Compound & Symmetry & Case & Functional & Valence band maximum below the vacuum level [eV] \\
\hline
CdHfF$_6$ & - & (001) surface slab, about 8 Å thick & HSE12s & 12.03 \\
ReSeTe & - & sheet & DFT (PBEsol) & 4.85 \\
At$_2$Br & #5 & 2D form, 1 layer & r2SCAN+D3(BJ) & 6.07 \\
Ga$_2$NAs(11-20) surface & #160 & 5.4 Å film & DFT (PBEsol) & 4.95 \\